Q: What does r2SCAN give for FeCu6Zn5 (Cmmm)?
A: The volume magnetization μ_0M is 0.25 T and the spin polarization ratio at the Fermi level is -29 %.

Task: estimate the r2SCAN result for Co₂MnV (Fm3̄m).
Answer: volume magnetization μ_0M 1.45 T and spin polarization ratio at the Fermi level 74 %

Task: estimate the r2SCAN result for B₃Co₄ (Pnma).
Answer: volume magnetization μ_0M 0.65 T and spin polarization ratio at the Fermi level -69 %

Task: estimate the r2SCAN+rVV10 result for Cl₈K₂Pu₃ (C2/m).
Answer: volume magnetization μ_0M 0.53 T

Task: estimate the r2SCAN result for MnPd₃Pt₄ (I4/mmm).
Answer: volume magnetization μ_0M 0.58 T and spin polarization ratio at the Fermi level 3 %

Task: estimate the r2SCAN+rVV10 result for LiIn2PuBr6 (R-3).
Answer: volume magnetization μ_0M 0.18 T

Q: What does r2SCAN+rVV10 give for AmBr₆Li₃ (C2)?
A: The volume magnetization μ_0M is 0.27 T.

Q: What does r2SCAN give for Fe2Co2Al7 (C2/m)?
A: The volume magnetization μ_0M is 0.40 T and the spin polarization ratio at the Fermi level is 22 %.

Q: What does r2SCAN give for MgNi₁₀Y (Pmmm)?
A: The volume magnetization μ_0M is 0.35 T and the spin polarization ratio at the Fermi level is -58 %.

Q: What does r2SCAN give for UOS (P4/nmm)?
A: The volume magnetization μ_0M is 0.47 T and the spin polarization ratio at the Fermi level is 100 %.

Q: What does r2SCAN give for AlCoFeGa (Pmmm)?
A: The volume magnetization μ_0M is 0.19 T and the spin polarization ratio at the Fermi level is -49 %.

Q: What does r2SCAN give for BeF₆GdTl (P2₁/m)?
A: The volume magnetization μ_0M is 0.64 T.